Calculated properties

We ran PBEsol+SOC on Nb2 Pb1 in I4/mmm (remark: without LO-TO splitting) and found that its highest zone-center phonon is 206 cm-1.
When Cl2 Hf1 I4 Rb2 in C2/m is calculated with HSE06 (remark: without LO-TO splitting), the highest zone-center phonon is 287 cm-1.
We ran Stillinger-Weber (force field) on Hg2 S3 Zn1 in Cc (remark: without LO-TO splitting) and found that its highest zone-center phonon is 434 cm-1.
We ran PET-OMat-S (machine-learned potential) on Cu1 In1 Ni1 Rh1 in F-43m (remark: without LO-TO splitting) and found that its highest zone-center phonon is 213 cm-1.
When Al2 C1 O1 in P-4m2 is calculated with PBEsol (remark: without LO-TO splitting), the highest zone-center phonon is 797 cm-1.
When Hf3 O8 Sn1 in P-43m is calculated with LDA (remark: without LO-TO splitting), the highest zone-center phonon is 723 cm-1.
When Al2 K1 Rb1 Te4 in P2/m is calculated with PBEsol (remark: without LO-TO splitting), the highest zone-center phonon is 362 cm-1.
When Hf3 Te2 in I4/mmm (-0.75% equibiaxial strain in (001)) is calculated with r²SCAN+D3(BJ) (remark: without LO-TO splitting), the highest zone-center phonon is 173 cm-1.